| crystal | symmetry | case | functional | remark | result |
|---|---|---|---|---|---|
| β-PbF2 (111) surface | - | reaction Pb(C2H5)* + F* + C2H6(g) → Pb(C2H5)2* + HF(g) at a top Pb atom (originally bonded to 7 F), A = 1.35 nm² per surface cell | r²SCAN+rVV10 | not checked against measurements; a state may be metastable; includes a rearrangement of the surface; may include a rearrangement of the surface | reaction energy of the ligand's uptake 2.51 eV |
| (111) surface of iridium with 25% of its fcc hollows occupied by oxygen in a 2×2 superstructure | - | B atom (bonded to 3 C, and to O of the surface) of intact adsorbed BMe3, surface concentration Γ = 0.98 nm⁻² | RPBE ΔSCF on r²SCAN+rVV10 geometries | not checked against measurements | core-level B 1s binding-energy shift (relative to B bonded to 3 C in gaseous BMe3, after adding the adsorbate-free surface's work function) -2.76 eV |
| interstitial H in amorphous In2O3 (in cells of 150 atoms) | - | simulation cell of 150 atoms, sample ID 2 | HSE06 + transition-state theory with r²SCAN prefactors | a learned potential made the glass; the activation energy is too high, to judge by measurements on In-Ga-Zn oxides | log10 of the defect's diffusivity in cm²/s (charge +1, at 100 °C) -20.5; log10 of the defect's diffusivity in cm²/s (charge +1, at 200 °C) -16.5; log10 of the defect's diffusivity in cm²/s (charge +1, at 300 °C) -13.9; log10 of the defect's diffusivity in cm²/s (charge +1, at 400 °C) -12.0 |
| abstraction reaction SnCl4 + GeH3 → SnCl3 + GeH3Cl in the gas phase | - | - | ωB97M-V//ωB97X-D3(BJ) | - | reaction enthalpy at 298 K -61.2 kJ/mol; Gibbs energy of reaction at 100 °C and 1 bar -68.2 kJ/mol; Gibbs energy of reaction at 200 °C and 1 bar -70.2 kJ/mol; Gibbs energy of reaction at 300 °C and 1 bar -72.1 kJ/mol; Gibbs energy of reaction at 400 °C and 1 bar -73.9 kJ/mol |
| Al3Zr | I4/mmm | free-standing 5.38 nm thick (001) film, D023 structure, 37 atomic layers, both faces Al-terminated and cut 2.14 Å above the next Al/Zr layer, 300 K, current along [110] | DFT (r2SCAN) | not checked against measurements | ballistic conductance per width (Fermi level shifted by -0.2 eV) 27.8 G₀/nm; ballistic conductance per width (Fermi level shifted by -0.1 eV) 28.8 G₀/nm; ballistic conductance per width (Fermi level shifted by +0.1 eV) 30.6 G₀/nm; ballistic conductance per width (Fermi level shifted by +0.2 eV) 31.0 G₀/nm |
| baddeleyite (ZrO2) | - | Si_{Zr}–C_{O}, charge -1, spin 1/2, on the O site with 4 Zr at a mean 2.21 Å, about C1 symmetry, nucleus: O with 3 Zr at 2.04 to 2.17 Å, 3.12 Å from the atom with the most spin | DD-PBE0 on HSE06 geometries | this charge is never the stable one | isotropic ¹⁷O hyperfine coupling a -6.45 MHz; axial ¹⁷O hyperfine coupling b (A∥ = a + 2b) -3.10 MHz; quadrupole coupling eQVzz/h of ¹⁷O -0.78 MHz; net spin on the atom (in its Voronoi cell) 0.024 electrons |
| platinum replacing one silicon atom 4.5 Å beneath the tetragonal MoSi2(110) surface terminated by molybdenum and silicon | - | - | RPBE on rescaled rev-vdW-DF2 geometries | the same calculation in rev-vdW-DF2 missed its lab check on pure metals | substitution energy (Pt taken from solid Pt, Si returned to solid Si) 2.19 eV |
| P4̅m2 InAlP2 with Ge at 6.8×10²⁰ cm⁻³ on 3.12% of P sites | - | atomically ordered alloy, neutral dopants on a regular lattice, r2SCAN cell of the dopant-free crystal, SOC off | TASK on r²SCAN geometries | not checked against measurements | shift on doping of the lowest level into which the conduction band edge splits (minority spin) 0.001 eV; spectral weight of the lowest level into which the conduction band edge splits (minority spin) 49 %; shift on doping of the second-lowest level into which the conduction band edge splits (minority spin) 0.046 eV; spectral weight of the second-lowest level into which the conduction band edge splits (minority spin) 49 % |